Calculated properties

With HSE06 on r²SCAN geometries, we obtain for a Ga atom (bonded to 4 O at 1.80 to 1.88 Å) (the 3rd highest in coupling of 3 such) in InGaZnO4 in the amorphous phase (defect-free, melt-quenched sample 3) (remark: such values missed their lab check; a learned potential made the glass) a nuclear quadrupole coupling constant C_Q of ⁷¹Ga of -13.7 MHz.